## InGaZnO₄ in the amorphous state, In atom (bonded to 5 O; to 6 O without the defect; 3.03 Å from the defect) at an O vacancy holding one H (charge -1; as H on metal; the missing O was bonded to 3 In and 1 Zn; nearest metals Zn at 1.5 Å, Zn at 1.7 Å, Zn at 1.8 Å, Zn at 2.4 Å and Zn at 3.2 Å)
HSE06 on r2SCAN geometries results
remark: such values missed their lab check, which had only other elements; a learned potential made the glass; metals trap two of the electrons, and in HSE06 such forms are almost never as stable as charge +1; includes a lasting rearrangement of the glass
quadrupole coupling C_Q of ¹¹⁵In: -267 MHz